Calculated properties

compound	space group	system	functional	first-shell Ir bond distance (max.) [Å]	relative volume change [%]
IrPtGe2	Pmn21	at 6 GPa	r2SCAN	3.056	-3.018